Calculated properties

formula, space group, case, method, total spin population on the Al atoms [electrons], total spin population on the Ca atoms [electrons], total spin population on the Cu atoms [electrons], total spin population on the O atoms [electrons]
α-Al2O3, R-3c, "Ca on Al's site next to interstitial Cu, charge +1, spin 1/2, about C1 symmetry", hybrid DFT (HSE06), -0.01, 0.00, 0.70, 0.30